* Al₂ZnNi₃ [P4/mmm]: DFT-r2SCAN average volume per atom 11.7 Å^3/atom
* NbTi₂Si [Cmcm]: DFT-r2SCAN average volume per atom 16.3 Å^3/atom